- Y<sub>5</sub>As<sub>4</sub>Te in Immm: DFT (PBEsol) electronic DOS in a window of about ±0.2 eV centered on the Fermi energy 0.183 states/eV per atom
- UCo4Pb in F-43m: HSE06 hybrid DFT electronic DOS in a window of about ±0.2 eV centered on the Fermi energy 0.531 states/eV per atom
- CoPtCuAl<sub>3</sub> in Pmm2: SCAN+rVV10 electronic DOS in a window of about ±0.2 eV centered on the Fermi energy 0.604 states/eV per atom, electron spin polarization in an energy window around E<sub>F</sub> -46.48 %, maximum local spin moment 1.849 μB
- SnMn4Se2Te3 in I-4m2: DFT (PBEsol) electronic DOS in a window of about ±0.2 eV centered on the Fermi energy 0.513 states/eV per atom, electron spin polarization in an energy window around E<sub>F</sub> -38.48 %, maximum local spin moment 4.241 μB
- Ni4Cu3Zn in I4/mmm, -2.4% biaxial strain in the (100) plane, other dimensions held: WC (remark: doubtful: the average over energy may be far from the value at the Fermi level itself, and can even change the other way) electronic DOS in a window of about ±0.2 eV centered on the Fermi energy 1.147 states/eV per atom
- CaInSn in P63/mmc, at 2 GPa: OFR2 electronic DOS in a window of about ±0.2 eV centered on the Fermi energy 0.329 states/eV per atom
- La2Pt2SiGe3 in Amm2, +3% uniaxial strain along [001]: OFR2 electronic DOS in a window of about ±0.2 eV centered on the Fermi energy 0.371 states/eV per atom
- Pt<sub>4</sub>Cu<sub>3</sub>Ag<sub>2</sub> in Imm2: r2SCAN meta-GGA electronic DOS in a window of about ±0.2 eV centered on the Fermi energy 0.665 states/eV per atom
- Mg2Pt4B in Cmmm, at 6 GPa: DFT (PBEsol) electronic DOS in a window of about ±0.2 eV centered on the Fermi energy 0.292 states/eV per atom
- FeSn<sub>4</sub> in P4/mcc, biaxial ε<sub>∥</sub> = +1%, (001) plane: DFT (PBEsol) electronic DOS in a window of about ±0.2 eV centered on the Fermi energy 0.464 states/eV per atom, mean in-plane stress (negative in compression) 0.888 GPa
- Sr<sub>3</sub>Zn in P4/mmm: SCAN electronic DOS in a window of about ±0.2 eV centered on the Fermi energy 0.938 states/eV per atom, average Fermi velocity 3.520 10⁵ m/s
- VPdS<sub>2</sub> in P-6m2: r2SCAN+rVV10 electronic DOS in a window of about ±0.2 eV centered on the Fermi energy 0.566 states/eV per atom, average Fermi velocity 3.066 10⁵ m/s
- Ni<sub>3</sub>Te<sub>4</sub> in R-3m: DFT (PBEsol) electronic DOS in a window of about ±0.2 eV centered on the Fermi energy 0.703 states/eV per atom
- NbCo<sub>3</sub>NiAg in R3m: DFT-LDA electronic DOS in a window of about ±0.2 eV centered on the Fermi energy 1.186 states/eV per atom, electron spin polarization in an energy window around E<sub>F</sub> -45.46 %, maximum local spin moment 0.840 μB
- TaPdTe4 in Cm, -1% biaxial strain in the (100) plane: r2SCAN+rVV10 electronic DOS in a window of about ±0.2 eV centered on the Fermi energy 0.550 states/eV per atom, E<sub>strained</sub> − E<sub>unstrained</sub> 1.669 meV/atom, mean in-plane stress (negative in compression) -1.002 GPa
- NiVSb<sub>2</sub> in P6<sub>3</sub>/mmc: HSE06 hybrid DFT electronic DOS in a window of about ±0.2 eV centered on the Fermi energy 0.407 states/eV per atom, Hill shear modulus 61.76 GPa, Young's modulus (Voigt–Reuss–Hill average) 159.5 GPa, C11 180.3 GPa, C12 87.94 GPa, C13 102.8 GPa